- reaction ScCpCl* → ScCl* + (Cp)* on Al/Sc-terminated Al3Sc(111): RPBE//rev-vdW-DF2 (remark: DFT didn't follow the whole path) activation energy (Ea) relative to the adsorbed reactant state 1.96 eV
- gas-phase reaction Zr(NMe2)4(NH3) → Zr(NMe2)4 + NH3: PBE0-D3(BJ) (remark: not checked against measurements) DH_298 (bond dissociation enthalpy) 40.6 kJ/mol, reaction entropy at 298 K and 1 bar 143 J/(mol K)
- layered hexagonal phase of AlN with an indium cation fraction of 16.7%, constrained to stay flat, clamped to the wurtzite phase's (0001) plane at +3% biaxial strain, one quasi-random Al40In8N48 cell: r2SCAN (remark: not checked against measurements) unit-cell parameter a 3.272 angstrom, lattice parameter c 4.478 angstrom
- dissociative ionization of gaseous W(PF3)2 to W(PF3)⁺ + PF3 + 2e⁻ by electron impact: B2GP-PLYP-D3(BJ)//ωB97X-D3(BJ) (remark: not checked against measurements) thermochemical onset at 0 K 8.89 eV
- aqueous-phase deprotonation [Ga(C2H3N3)(H2O)5]³⁺ → [Ga(C2H3N3)(OH)(H2O)4]²⁺ + H⁺, ligand, in any protonation state: 1,2,4-triazole: ωB97M-V/C-PCM//B3LYP-D4 with no outer waters and a literature proton hydration energy (remark: the same calculation in ωB97M-V/SMD missed its lab check) ionisation constant pKa at 25 °C -10.4
- SH-on-Se defect in unsupported monolayer InSe: rev-vdW-DF2 (remark: depends on the cell's size; a lower bound, as the guest's own compounds aren't counted; not checked against measurements) formation energy when neutral (In-rich, with S from α-S and H from H2 gas) 0.52 eV, formation energy when neutral (Se-rich, with S from α-S and H from H2 gas) 1.41 eV
- dangling bond on a Ga atom back-bonded to two As and one O, near the interface between Al2O3 and GaAs(001) terminated by Ga, 0.8 Å into the GaAs from interface 1, the upper cation-terminated (001) face of GaAs against Al2O3, total charge 0, reaction: Ga• + H2O → Ga-OH + H: r2SCAN (remark: one path at one site in one model; the released atom ends up bonded, not free; an end point may not be fully relaxed; the path dips below its start; not checked against measurements) forward energy barrier 0.66 eV
- cubic nickel silicide Ni3Si in Pm-3m, 0.2 at.% excess Ni: PBEsol + dilute-defect thermodynamics (remark: the same calculation in r2SCAN missed its lab check on diffusion in compounds) effective diffusion activation energy at 300 °C, Ni-site vacancy mechanism, E_f + Em 3.04 eV, effective diffusion activation energy at 300 °C, Si-site vacancy mechanism, E_f + Em 3.76 eV, Arrhenius activation energy of Si antisite-vacancy pair diffusion at 300 °C, including defect formation and migration 5.14 eV, effective activation energy for divacancy-mediated diffusion at 300 °C (formation + migration) 4.10 eV, Ea = E_f + Em for diffusion by the Ni interstitial mechanism at 300 °C, effective value 3.51 eV, Ea = E_f + Em for diffusion by the Si interstitial mechanism at 300 °C, effective value 5.50 eV
- an isolated pair of neutral K and Fe atoms, lowest electronic state found, spin-unrestricted: scalar-relativistic MP2 (remark: unlike r2SCAN's) difference between the numbers of majority- and minority-spin electrons at 1.6 Å 3
- otherwise H-passivated Si(001)-2×1 surface, reaction Ge2H6(g) → Ge2H5* + H* (dissociative adsorption; Ge2H5 goes to the Ge atom and H to the Si atom) at the two atoms of one dimer (bare Si and bare Ge), 2.36 nm² cell: r2SCAN+rVV10 transition-state interatomic distance of the Ge–Ge bond made in the reaction 2.99 angstrom, TS distance between the H and Si atoms that become bonded 1.58 angstrom, transition-state interatomic distance of the Ge–H bond broken in the reaction 1.88 angstrom, lower bound on the magnitude of the imaginary frequency at the transition state 143 cm^-1
- amorphous InGaZnO4 with a low mass density of 5.53 g cm⁻³, Zn atom (neighbours O at 1.94, 1.98, 2.00, 2.20 and 2.27 Å; H at 1.79 Å; nearest metal Ga at 2.88 Å; 1.79 Å from the defect) at interstitial H (charge 0; as H on metal; nearest metals Zn at 1.8 Å, Zn at 1.8 Å, Zn at 2.8 Å, Ga at 3.1 Å and Ga at 3.1 Å): LAK on r2SCAN geometries (remark: a learned potential made the glass; the structure isn't a minimum in HSE06; the isotropic part lacks core polarization; this form is never the stable one in HSE06) isotropic ⁶⁷Zn hyperfine coupling constant -55.9 MHz, principal value of A(⁶⁷Zn) with the smallest magnitude -41.1 MHz, ⁶⁷Zn hyperfine principal value (intermediate in magnitude) -49.1 MHz, largest-magnitude principal component of the zinc-67 hyperfine interaction -77.6 MHz
- interstitial C at a high-Σ asymmetric grain boundary in bcc Mo (Σ75, (3 -4 0)/(2 -11 10), 52.2°), site ranked 3 of 140 from the most stable by a learned potential, 0.67 solute atoms per nm²: PBEsol (remark: not checked against measurements) binding energy relative to the solute's most stable bulk Mo site, negative when bound -2.18 eV
- CF3 on Ru(0001) precovered with 0.25 ML O in hcp sites, (2×2) cell, coverage 0.99 per nm², intact: vdW-DF2 (remark: not checked against measurements) adsorption energy, defined as E(adsorbate/surface) − E(surface) − E(free adsorbate) -1.94 eV
- (111) face of TiN with a full O adlayer, one-third H-capped, occupying the positions of the missing next N layer, surface O atom (bonded to 3 Ti; accepting an H bond from N; 0.1 Å below the adsorbate-free surface's top heavy atom) beside reacted NEt3 (turned into C6H16N (with H from the slab, with no bond to the surface)), coverage 1.08 per nm²: r2SCAN+rVV10 (remark: an idealized termination; other products may be lower) d_O-Ti 2.03 angstrom, accepted H-bond length (H···acceptor, N donor) 1.47 angstrom
- Mo(NH2)F4_ads + H_ads → Mo(NH2)F3_ads + HF_ads on Mo2N(001) (β phase, Mo/N-terminated): harmonic transition-state theory on RPBE//rev-vdW-DF2 (remark: the barrier may be too low, as DFT didn't follow the whole path) log10(kf/s⁻¹) at 200 °C, per site at unit coverages -7.2, log10(kf/s⁻¹) at 300 °C, per site at unit coverages -3.5, log10(kf/s⁻¹) at 400 °C, per site at unit coverages -0.8, log10 of the reverse rate coefficient in s⁻¹ per surface site at 300 °C, for unit coverages of the reacting species 6.1
- one Bi atom on free-standing monolayer 1H-WS2 with a vacancy of one W and three of its S neighbours (cut from the upper face), where it lands from above, in a periodic sheet of 77 atoms: HSE06+rVV10 on r2SCAN+rVV10 geometries E_HOMO vs. vacuum level on the side with the atom -5.58 eV, lowest unoccupied eigenvalue aligned to the electrostatic vacuum potential on the atom's side -4.84 eV
- gas-phase electron-impact dissociative ionization MoCl2Br2 + e⁻ → Br⁺ + MoCl2Br + 2e⁻: ωB97M-V//ωB97X-D3(BJ) (remark: not checked against measurements) thermochemical onset at 0 K 14.34 eV
- a-In–Ga–Zn–O with cation ratio In:Ga:Zn = 1:3:2, O atom (bonded to 1 In, 1 Ga and 1 Zn; 2.62 Å from the defect) at an O vacancy holding two H (charge 0; as two H on metals; the missing O was bonded to 2 Ga and 1 Zn; nearest metals Ga at 1.9 Å, Ga at 2.0 Å, Zn at 2.2 Å, Ga at 3.1 Å and Ga at 3.2 Å): LAK on r2SCAN geometries (remark: such values missed their lab check; a learned potential made the glass) NQCC C_Q for ¹⁷O 4.39 MHz
- β-Si3N4(0001) with 6.0 NH2 and 6.0 NH per nm², F atom (in F5Mo; bonded to Mo; F-Mo 1.90 Å; one of 4 alike) of the adsorbed product of the step N-H* + MoF6 → N-MoF5* + HF, coverage 0.67 per nm²: r2SCAN ΔSCF on r2SCAN+rVV10 geometries (remark: not checked against measurements; the product may have lower forms) F 1s binding energy shift relative to F bonded to Mo in gas-phase MoF6 -5.25 eV, F 1s XPS shift due to initial-state effects, relative to Mo-bound F in MoF6 vapor -4.11 eV, final-state term of ΔBE(F 1s) vs. gas-phase MoF6 (reference F bonded to Mo) -1.14 eV
- Ba-substituted anatase TiO2 with 1 Ba on the Ti sublattice and 1 vacancy on the O sublattice per 12 f.u., lowest arrangement found, stress-free, space group P1, the ideal anatase cell's axes a ≤ b: LDA (remark: not checked against measurements; the anatase cell is partly reconstructed) cell parameter a 3.465 angstrom, cell length b 3.693 angstrom, c 10.743 angstrom, cell volume per formula unit 34.33 Å3, greatest deviation of any interaxial angle from 90° 2.7 degrees
- a shorted capacitor of polar (Pca21) Hf0.5Zr0.5O2 (001) between Mo(110) electrodes, 8 cation planes thick, ordered alloy, bcc Mo strained to fit the film, abrupt single-domain model, polarization counted from cubic fluorite, with 1/6 O removed for each outermost cation at its top interface, polarized toward the top interface, planes counted from the interface that the polarization points away from: r2SCAN+rVV10 (remark: not checked against measurements) Bader charge averaged over the cations in cation plane 7 2.66 e, Bader charge averaged over the cations in cation plane 8 2.21 e
- low quartz (SiO2), C_O, charge -2, C1 symmetry, local vibrational mode: the only one, in a phonon gap: HSE06 at r2SCAN's lattice (remark: its lab check passed, but had no case like this) harmonic vibrational frequency 1024 cm^-1
- α-AlF3(01-12) plus one AlF3 unit, reaction Al(SCH3)2* + F* + CH3SH(g) → Al(SCH3)3* + HF(g) at the added Al atom (originally bonded to 5 F), 1.92 nm² cell: HSE06-D3(BJ)//r2SCAN+rVV10 (remark: not checked against measurements) reaction energy of ligand uptake 0.71 eV
- reaction SiOI(g) + e⁻ → SiI(g) + O⁻(g): B2GP-PLYP-D3(BJ)//ωB97X-D3(BJ) (remark: not checked against measurements) thermochemical onset at 0 K 4.27 eV
- cubic Y2O3, Li_Y, on the 8a site with 6 O neighbours at a mean 2.28 Å, with the pure elements as reservoirs: r2SCAN with HSE06 band edges (remark: not checked against measurements) defect formation energy with EF halfway between the VBM and CBM 6.52 eV, preferred defect charge q with the electron chemical potential at mid-gap -2 e
- hydroxyl-terminated wurtzite ZnO(0001) with bridging OH at a surface density of 5.6 nm⁻², surface O atom (bonded to H and 2 Zn; donating an H bond to O; 0.1 Å above the adsorbate-free surface's top heavy atom) beside intact adsorbed MeOH, coverage 0.92 per nm²: r2SCAN ΔSCF on r2SCAN+rVV10 geometries (remark: the slab has an unscreened polarization field; a bond of the surface opens) O 1s final-state shift vs. the substrate line 0.93 eV
- 2H-AlN, Ca_Al, charge -1, atom: N with 3 Al at 1.82 to 1.83 Å and 1 Ca at 2.19 Å, 2.2 Å from the defect: HSE06 ΔSCF on r2SCAN geometries (remark: such values missed their lab check) N 1s core-level shift (CLS) referenced to the ideal bulk crystal -1.50 eV
- H-terminated Ge(100)-(2×1) (one H per dimer atom), etch step (*Ge)2(*GeH)GeH + HF(g) → (*Ge)2(*GeH)GeF + H2(g) (HF replacing H), 1.28 nm² cell: r2SCAN+rVV10 bond length d_Ge–F in the product for the bond formed in the reaction 1.77 angstrom
- Σ83 (119)[1-10] symmetric tilt grain boundary in fluorite CoSi2: PBEsol (remark: not checked against measurements; may include another fault beside the boundary; a lower structure may exist) GBE (grain boundary energy) 1.077 J/m²
- a-In–Ga–Zn–O with cation ratio In:Ga:Zn = 1:1:4, Ga atom (bonded to 3 O and 1 H; to 4 O without the defect; 1.87 Å from the defect) at an O vacancy holding one H (charge +1; as H on metal; the missing O was bonded to 2 Ga and 1 Zn; nearest metals Zn at 1.9 Å, Ga at 1.9 Å, Ga at 1.9 Å, Ga at 3.2 Å and Ga at 3.4 Å): LAK on r2SCAN geometries (remark: such values missed their lab check; a learned potential made the glass) ⁷¹Ga C_Q 33.9 MHz
- thermal ALD of RuAl on Al-terminated RuAl(100) from Ru(chd)(CO)3, then AlH(CH3)2, doses: 10 Pa for 2 s then 100 Pa for 10 s, with 5 s purges, chd: 1,3-cyclohexadiene: a mean-field microkinetic model on optB88-vdW//rev-vdW-DF2 (worse than guessing on published processes) (remark: this model missed its lab check; growth from the precursor alone may be false; the model has no sink for the precursor's carbon, so any that stays limits growth; some by-products' volatility is assumed; no growth of RuAl, with solid Al2O3 favoured; that may be false, as this functional puts deposition too far uphill; not yet steady) net Al loading per cycle at T = 200 °C 0.052 atoms/nm², net Ru loading per cycle at T = 200 °C 0.00 atoms/nm²
- the gas-phase dissociative ionization e⁻ + IrCl(OH) → IrCl⁺ + OH + 2 e⁻: ωB97M-V//ωB97X-D3(BJ) (remark: not checked against measurements) thermochemical onset at 0 K 12.80 eV